Simulation summary

HISS predicts that the (001) surface of Y2Se3 (Fddd) (12.1 Å film) has a computed smallest direct gap of 3.069 eV.